Compound; Space group; Theory; Remark; Result
NbWSe2Te2; P3m1; revPBE; doubtful; electronic density of states near the Fermi level (within about 0.4 eV) 0.456 states/eV per atom
IrNi2CuPtAl5; Cm; r2SCAN; -; electronic density of states near the Fermi level (within about 0.4 eV) 0.330 states/eV per atom
NbRuAl2; I-4m2; r2SCAN; -; electronic density of states near the Fermi level (within about 0.4 eV) 0.473 states/eV per atom
FeCoNi4B6; Cm; PBEsol; -; "electronic density of states near the Fermi level (within about 0.4 eV) 0.409 states/eV per atom; spin polarization ratio near the Fermi energy -5.71 %; maximum spin magnetic moment on a single atom 0.672 μ_B"